* WSiC2 (R3m), neutral W vacancy, 28-atom cell, from the pure elements: SevenNet-l3i5 (machine-learned potential) energy of formation 2.7 eV
* InAl2P3 (P3m1), neutral Al vacancy (site 1 of 4), 48-atom cell, from the pure elements: r²SCAN+D3(BJ) energy of formation 5.1 eV
* HfWC (P31m), neutral C vacancy (site 2 of 2), 27-atom cell, from the pure elements: MACE-MPA-0 (machine-learned potential) energy of formation 1.9 eV
* tungsten vanadium rhenium sulfide W₂VReS₈ (Pmm2), neutral vacant tungsten site (Va_W) (site 2 of 2), 24-atom cell, from the pure elements: SevenNet-l3i5+D3(BJ) (machine-learned potential) energy of formation 4.3 eV
* Tl₂WCl₄Br₂ (C2/m), neutral vacant bromine site (Vac_Br), 36-atom cell, from the pure elements: HSE06 (remark: doubtful: it includes the strain energy of another functional's geometry) energy of formation 1.9 eV
* Li₂NiO₆I (R3), neutral lithium on the iodine site (Li_I), 40-atom cell, from the pure elements: r2SCAN (remark: doubtful) energy of formation 1.9 eV
* Yb-Cu-Al compound YbCu₄Al₈ (Immm), neutral ytterbium on the copper site (Yb_Cu), 26-atom cell, from the pure elements: PBEsol (remark: doubtful: it relaxed to a cell whose proportions differ from the given one's by over 8%) energy of formation 2.8 eV
* HgZn₂SeTe₂ (P3m1), neutral mercury on the zinc site (Hg_Zn) (site 4 of 4), 36-atom cell, from the pure elements: r²SCAN+SOC energy of formation 0.8 eV
* K3Ta2PbO9 (P-3m1), neutral K vacancy (site 2 of 2), 30-atom cell, from the pure elements: r2SCAN energy of formation 5.3 eV
* scandium tantalum carbide Sc₂Ta₃C₄ (C2/m), neutral vacant scandium site (Vac_Sc), 27-atom cell, from the pure elements: mBEEF (remark: doubtful: it includes the strain energy of another functional's geometry) energy of formation 4.9 eV
* MgCu2-type PuAl₂, neutral aluminum on the plutonium site (Al_Pu), 24-atom cell, Pu-rich: PBEsol energy of formation 2.3 eV
* AgNCO (R-3), neutral C-on-N antisite, 24-atom cell, from the pure elements: r²SCAN+D4 energy of formation 0.4 eV
* potassium titanium fluoride KTi₂F₇ (Cmmm), neutral vacant fluorine site (Vac_F) (site 1 of 3), 30-atom cell, from the pure elements: HSE06 (remark: doubtful: it includes the strain energy of another functional's geometry) energy of formation 5.4 eV
* Y6Si2SbTe3 (P-1), neutral Sb-on-Si antisite, 36-atom cell, from the pure elements: HSE06 (remark: doubtful: it includes the strain energy of another functional's geometry) energy of formation -0.9 eV
* Cu₄Te₂S (P2₁/m), neutral vacant copper site (Vac_Cu) (site 2 of 3), 28-atom cell, from the pure elements: HSE06 (remark: doubtful: it includes the strain energy of another functional's geometry) energy of formation 0.8 eV
* ordered In₀.₅Al₀.₅P₀.₅Sb₀.₅ (P2₁/m), neutral vacant aluminum site (Vac_Al), 32-atom cell, from the pure elements: r2SCAN energy of formation 1.6 eV